Calculations on Pd2BiO4 (space group #2) with DFT (r2SCAN) yield a net spin moment of 0.0 μB per atom.
With DFT (r2SCAN), we obtain for the (103) surface of Rh2CdGe (space group P4/mmm) a surface energy γ of 1.4 J/m^2.
Calculations on InNaSe2 (space group #166) (spin polarization neglected) with r2SCAN+rVV10 yield a density of 5.19 g/cm3 and an atomisation energy per atom of 3.31 eV per atom.
With DFT (r2SCAN), we obtain for Ga8IrSc2 (space group #123) a density of 7.47 g/cm3, a decomposition energy (negative if stable) of 1 meV atom⁻¹, an atomisation energy per atom of 3.97 eV per atom and an electronic density of states at the Fermi level N(EF) of 0.33 per eV per atom.
Calculations on the (101) surface of KCdCl3 (space group Pnma) with r2SCAN+rVV10 yield a surface energy γ of 0.3 J/m^2.
With QSGW with the vertex, we obtain for Al2Ag2TeS3 (space group #5) a vertex-corrected QSGW band gap of 3.15 eV and a lowest direct QP bandgap (QSGW incl. vertex correction) of 3.21 eV.
Calculations on interstitial H in ilmenite-type ZnTiO3 (space group R-3) with derived from HSE06, and from the study of a defect (r2SCAN, against HSE06's band edges) yield a formation energy of H⁺ with the Fermi level at the H donor level of 2.04 eV.
With DFT (r2SCAN), we obtain for Cu2LiSi(111) (space group #225) a surface energy γ of 1.1 J/m^2.
With DFT (r2SCAN), we obtain for Ba2BiSbO6 (space group R-3) a high-frequency dielectric constant of 4.90, a wavenumber of the lowest optical phonon at the Γ point of 25 1/cm and an ω_max(Γ) with LO–TO splitting of 685 1/cm.
Calculations on Al3Os2 (space group #139) with DFT (r2SCAN) yield an E_form of -0.6 eV per atom.
With r2SCAN+rVV10, we obtain for CaNbO4 (space group P-1) a theoretical E_gap of 3.5 eV.
With DFT (r2SCAN), we obtain for IrNi4(101) (space group #87) a surface energy γ of 2.5 J/m^2.
With DFT (r2SCAN), we obtain for Ga9Pt2Y3(112) (space group #71) a surface energy γ of 1.2 J/m^2.
With r2SCAN+rVV10, we obtain for In3Sc9N2(10-11) (space group #164) a surface energy γ of 1.5 J/m^2.
When Sc2S3 (Fddd) is measured, the band gap is 2.8 eV. Calculations on Sc2S3 (space group #70) with DFT (r2SCAN) yield a theoretical E_gap of 1.4 eV.
With DFT (r2SCAN), we obtain for HgMg2Se3(010) (space group #9) an E_vac − E_VBM of 6.3 eV.